Computed values

H-terminated Si(111) (one H per surface Si atom), etch step (*Si)GeF3 + H2O(g) → *SiH + GeF3(OH)(g) (H2O breaking the last Ge-Si back bond), 1.15 nm² cell by transition-state theory on rev-vdW-DF2//r2SCAN+rVV10 (remark: r2SCAN+rVV10 missed its lab check on barriers) -> log10 reaction rate (s⁻¹ per free site, from gas, 1 Torr, 25 °C) -28.2, log10 reaction rate (s⁻¹ per free site, from gas, 1 Torr, 250 °C) -15.2, log10 reaction rate (s⁻¹ per free site, from gas, 1 Torr, 600 °C) -8.1, log10 k (k in s⁻¹, reaction from the adsorbed state, 25 °C) -21.7, log10 k (k in s⁻¹, reaction from the adsorbed state, 250 °C) -7.2
H-passivated Ge(100)-(2×1), each dimer atom bonded to one H, reaction Ge-H* + WF6 → Ge-WF5* + HF (ligand exchange on a hydrogen-ended surface), 1.28 nm² cell by transition-state theory on HSE06-D3(BJ)//r2SCAN+rVV10 with a ωB97M-V cluster correction (remark: not checked against measurements) -> base-10 logarithm of the per-site rate (s⁻¹, per free site) of barrier crossing from the gas at 1 Torr and 100 °C -18.2, base-10 logarithm of the per-site rate (s⁻¹, per free site) of barrier crossing from the gas at 1 Torr and 200 °C -14.0, base-10 logarithm of the per-site rate (s⁻¹, per free site) of barrier crossing from the gas at 1 Torr and 300 °C -11.2, base-10 logarithm of the per-site rate (s⁻¹, per free site) of barrier crossing from the gas at 1 Torr and 400 °C -9.3, log10 of the surface reaction rate constant in s⁻¹, starting from the adsorbed state, at 100 °C -12.2, log10 of the surface reaction rate constant in s⁻¹, starting from the adsorbed state, at 200 °C -7.1
hydroxylated α-cristobalite SiO$_{2}$(101) (single silanols, 4.9 OH/nm²), reaction O-Si(OEt)3* + H → O-Si(OEt)2(OCHMe)* + H2 (hydrogen abstraction by a radical; following O-H* + Si(OEt)4 → O-Si(OEt)3* + EtOH; the grafted Si is bonded to one O of the surface), 1.63 nm² cell by transition-state theory on HSE06-D3(BJ)//r2SCAN+rVV10 (remark: not checked against measurements) -> log10 reaction rate (s⁻¹ per free site, from the gas, 1 Torr, 100 °C) 4.0, log10 reaction rate (s⁻¹ per free site, from the gas, 1 Torr, 200 °C) 4.3, log10 reaction rate (s⁻¹ per free site, from the gas, 1 Torr, 300 °C) 4.6, log10 reaction rate (s⁻¹ per free site, from the gas, 1 Torr, 400 °C) 4.8
otherwise H-covered Si(001)-2×1, reaction Si3H8(g) → Si2H5* + SiH3* (dissociative adsorption) at neighbouring atoms of two dimers in one row (bare Ge and bare Ge), 2.36 nm² cell by transition-state theory on RPBE//r2SCAN+rVV10 (remark: r2SCAN+rVV10 missed its lab check on barriers) -> base-10 logarithm of the per-site rate (s⁻¹, per free site) of barrier crossing from the gas at 1 Torr and 400 °C -5.4, base-10 logarithm of the per-site rate (s⁻¹, per free site) of barrier crossing from the gas at 1 Torr and 600 °C -4.1, base-10 logarithm of the per-site rate (s⁻¹, per free site) of barrier crossing from the gas at 1 Torr and 800 °C -3.3, base-10 logarithm of the per-site rate (s⁻¹, per free site) of barrier crossing from the gas at 1 Torr and 1000 °C -2.7
β-Si$_{3}$N$_{4}$(0001) terminated with 6.0 NH$_{2}$ and 6.0 NH groups per nm², reaction N-SiH2Cl* + N2H4 → N-SiH2(NHNH2)* + HCl (co-reactant's ligand exchange; following N-H* + SiH2Cl2 → N-SiH2Cl* + HCl; the grafted Si is bonded to one NH of the surface), 1.50 nm² cell by transition-state theory on rev-vdW-DF2//r2SCAN+rVV10 (remark: r2SCAN+rVV10 missed its lab check on barriers; the products lie above the transition state) -> base-10 logarithm of the per-site rate (s⁻¹, per free site) of barrier crossing from the gas at 1 Torr and 100 °C -1.9, base-10 logarithm of the per-site rate (s⁻¹, per free site) of barrier crossing from the gas at 1 Torr and 200 °C -1.4, base-10 logarithm of the per-site rate (s⁻¹, per free site) of barrier crossing from the gas at 1 Torr and 300 °C -1.1, base-10 logarithm of the per-site rate (s⁻¹, per free site) of barrier crossing from the gas at 1 Torr and 400 °C -0.8, log10 of the surface reaction rate constant in s⁻¹, starting from the adsorbed state, at 100 °C 4.9, log10 of the surface reaction rate constant in s⁻¹, starting from the adsorbed state, at 200 °C 6.2